DFT results

Crystal & Space group & Method & K$_0$ [GPa] \\
\hline
Al2SbAs & Pmc21 & PET-OMAD-S (machine-learned potential) & 58 \\
NiBi$_2$ & C2/m & DFT (PBE) & 47 \\
Pt$_2$SSe$_2$Te & P3m1 & PBE+D3(BJ) & 75 \\
AlInI$_6$O$_{18}$ & P3 & SevenNet-0+D3(BJ) (machine-learned potential) & 31 \\
Cs$_2$MgCdBr$_6$ & P-3m1 & PET-MAD-S 1.6+D3(BJ) (machine-learned potential) & 16 \\
Li$_3$Al$_2$GaO$_6$ & C2/m & r2SCAN+D3(BJ)-ATM & 155 \\
Ta$_5$NbN$_6$ & P-62m & DFT (PBEsol) & 332 \\
BaSrNb$_2$O$_6$ & Fm-3m & SevenNet-l3i5 (machine-learned potential) & 169 \\
ZnTiO3 & Pna21 & DFT (r2SCAN) & 177 \\
Ca6SiCO2 & Fm-3m & MACE-MPA-0 (machine-learned potential) & 62 \\
In$_4$Ga$_4$As$_4$BiSb$_3$ & R3m & DFT (PBEsol) & 52 \\
Ge5Si3C2 & Cm & PET-MAD-S 1.6 (machine-learned potential) & 106 \\
Pt$_4$SiGe$_3$ & Pm & PET-OMat-S (machine-learned potential) & 149 \\
rhombohedral ordered Al0.5In0.5GaS3 & #146 & DFT (LDA) & 100 \\
CoAu3Cu2Sn6 & P-3m1 & PET-OMat-S (machine-learned potential) & 79 \\
YInGa$_4$Sc$_2$N$_8$ & I-4m2 & MACE-MPA-0 (machine-learned potential) & 111 \\